First-principles data

| formula | case | theory | remark | elastic constant C11 [GPa] | elastic constant C22 [GPa] | elastic constant C33 [GPa] | elastic constant C23 [GPa] | elastic constant C13 [GPa] | elastic constant C12 [GPa] |
|---|---|---|---|---|---|---|---|---|---|
| polar Pca2₁ phase of HfO2 with 6.25 cat.% La and compensating vacancies on 1.56% of O sites | ε_biax = +3%, (111) film, one Hf30La2O63 SQS, monodomain, axes: 1 long, 3 along P (P = 0 in fluorite) | LDA | not checked against measurements | 250 | 342 | 349 | 101 | 66 | 80 |